r²SCAN+rVV10 predicts that F-43m GaAs(110) on I-42d CuGaSe2(110) has a work of separation of 1.36 J/m^2, a minimum atom–atom distance between film and substrate of 2.33 Å and an interface dipole (ID) of -0.120 eV. DFT-r2SCAN gives Li3Zn2Be8B3O16(104) surface (P-4, No. 81) a specific surface energy of 1.26 J/m^2.